Simulation summary

HSE06 on r2SCAN geometries gives an O atom (of a hydroxyl; neighbours Zn at 2.01 Å (which has 4 O), Ga at 2.09 Å (5 O), In at 2.25 Å (6 O); H at 0.990 Å; 0.99 Å from the defect) at interstitial H (charge -1; as a hydroxyl; nearest metals Zn at 2.4 Å, Ga at 2.4 Å, Ga at 2.5 Å, Ga at 2.6 Å and In at 2.7 Å) in low-density amorphous InGaZnO4 (5.53 g/cm³) (remark: such values missed their lab check; a learned potential made the glass; metals trap two of the electrons, and in HSE06 such forms are almost never as stable as charge +1; includes a lasting rearrangement of the glass) a quadrupole coupling C_Q of ¹⁷O of -3.94 MHz and a field-gradient asymmetry η of 0.35.